DFT results

[LAK] Cs2PO3F in #62 (remark: doubtful: it includes the strain energy of another functional's geometry): formation energy = -2.67 eV per atom